Calculated properties

crystal	space group	functional	maximum atomic magnetic moment μ_max [μ_B]	magnetization [T]	FM stabilisation energy against the most favourable competing order [meV per magnetic atom]	expt.
MnFe2O4	P-1	r²SCAN+U	4.10	0.61	-205	MnFe2O4 (spinel, Fd-3m): ordered moment 4.6 μB (for Mn, 4.2 K, tetrahedral A site, neutron diffraction), saturation magnetisation 0.503 T (298 K)
Zn₃Cu₂F₁₂	R3̄	r2SCAN	1.16	0.00	-8	-